DFT results

β-ZrF4 (-111) surface, reaction Zr(C2H5)3* + F* + Zn(C2H5)2(g) → Zr(C2H5)4* + ZnF(C2H5)(g) at a top Zr atom (originally bonded to 6 F), in-plane supercell area: 1.80 nm2 by r2SCAN+rVV10 (remark: not checked against measurements) -> reaction energy of ligand uptake 1.47 eV
BaF2(111), reaction Ba* + F* + H2(g) → BaH* + HF(g) at a top Ba atom (originally bonded to 7 F), 1.48 nm² cell by ωB97M-V//r2SCAN+rVV10 (remark: not checked against measurements) -> reaction energy of ligand uptake 2.38 eV
β-ZrF4(100) slab with one ZrF4 unit added, reaction Zr* + F* + HCOOH(g) → Zr(HCOO)* + HF(g) at the added Zr atom (originally bonded to 6 F), in-plane supercell area: 1.54 nm2 by ωB97M-V//r2SCAN+rVV10 (remark: not checked against measurements) -> reaction energy of ligand uptake -0.47 eV
ScF3 (100) facet at its site of sixfold coordination, reaction Sc(OCH3)* + F* + Si(CH3)3(OCH3)(g) → Sc(OCH3)2* + SiF(CH3)3(g) at a top Sc atom (originally bonded to 6 F), in-plane supercell area: 1.62 nm2 by rev-vdW-DF2//r2SCAN+rVV10 (remark: not checked against measurements) -> reaction energy of ligand uptake -0.03 eV